Simulation summary

According to DFT-PBE, the ordered GaP0.8As0.2(1 0 0) surface (Imm2) (t_film = 7.9 Å) has a mean distance to the nearest neighbour of 2.369 Å, a distance between the film's outermost nuclei of 6.620 Å and a shortest distance between two atoms of 2.347 Å. According to DFT-PBEsol, the nickel trialuminide(0 1 0) surface (C2/m) (t_film = 4.2 Å) has a mean distance to the nearest neighbour of 2.589 Å, a distance between the film's outermost nuclei of 3.003 Å and a shortest distance between two atoms of 2.435 Å. According to DFT (r2SCAN), the ordered Ga0.5Al0.5As(11-20) surface (P3m1) (t_film = 12.0 Å) has a mean distance to the nearest neighbour of 2.429 Å, a distance between the film's outermost nuclei of 10.41 Å and a shortest distance between two atoms of 2.394 Å. According to DFT-PBEsol, the N3TiZr2(0 0 1) surface (Immm) (t_film = 18.9 Å) has a mean distance to the nearest neighbour of 2.163 Å, a distance between the film's outermost nuclei of 17.08 Å and a shortest distance between two atoms of 2.046 Å. According to r2SCAN+D3(BJ), a two-dimensional crystal of indium(II) sulfide (P63/mmc) (4-layer) has a mean distance to the nearest neighbour of 2.520 Å, a height between the outermost atoms of 29.51 Å and a mean spacing of the layers of 8.127 Å. According to DFT-PBE, the AgAs2CoSr(1 0 0) surface (P4/nmm) (t_film = 8.7 Å) has a mean distance to the nearest neighbour of 2.587 Å, a distance between the film's outermost nuclei of 6.728 Å and a shortest distance between two atoms of 2.292 Å. According to DFT-PBEsol, the ordered Cd0.5Hg0.5S(1 0 0) surface (Pmn21) (t_film = 4.2 Å) has a mean distance to the nearest neighbour of 2.442 Å, a distance between the film's outermost nuclei of 2.485 Å and a shortest distance between two atoms of 2.437 Å. According to DFT-PBE, the AgCoV(1 0 0) surface (Imm2) (t_film = 4.5 Å) (remark: doubtful) has a mean distance to the nearest neighbour of 2.388 Å, a distance between the film's outermost nuclei of 3.738 Å and a shortest distance between two atoms of 2.162 Å. According to DFT-PBEsol, B1 indium mononitride (remark: doubtful) has a mean distance to the nearest neighbour of 2.325 Å. At the DFT-PBEsol level, the Pb4Se4SnTe(11-20) surface (R3m) (t_film = 4.3 Å) shows a mean distance to the nearest neighbour of 2.808 Å, a distance between the film's outermost nuclei of 2.338 Å and a shortest distance between two atoms of 2.714 Å. According to DFT-PBE, the orthorhombic nickel monogermanide(0 1 0) surface (t_film = 7.0 Å) has a mean distance to the nearest neighbour of 2.348 Å, a distance between the film's outermost nuclei of 5.234 Å and a shortest distance between two atoms of 2.334 Å. According to DFT-PBE, the molybdenum tetraphosphide(0 0 1) surface (C2/c) (t_film = 5.5 Å) has a mean distance to the nearest neighbour of 2.227 Å, a distance between the film's outermost nuclei of 3.733 Å and a shortest distance between two atoms of 2.197 Å. According to DFT-PBEsol, the ordered InP0.5Sb0.5(11-20) surface (P3m1) (t_film = 4.4 Å) has a mean distance to the nearest neighbour of 2.561 Å, a distance between the film's outermost nuclei of 3.173 Å and a shortest distance between two atoms of 2.487 Å. According to DFT-PBE, the ordered Ge0.5Si0.5O2(1 0 0) surface (P-421m) (t_film = 8.7 Å) has a mean distance to the nearest neighbour of 1.780 Å, a distance between the film's outermost nuclei of 8.459 Å and a shortest distance between two atoms of 1.715 Å. According to rev-vdW-DF2, a two-dimensional crystal of PtSSe (C2/m) (1L) has a mean distance to the nearest neighbour of 2.436 Å, a height between the outermost atoms of 2.672 Å, a lattice constant a of 3.625 Å and a lattice constant b of 6.283 Å. According to DFT-PBE, the AgPt2Zn(1 1 0) surface (P4/mmm) (t_film = 6.1 Å) has a mean distance to the nearest neighbour of 2.671 Å, a distance between the film's outermost nuclei of 4.273 Å and a shortest distance between two atoms of 2.542 Å.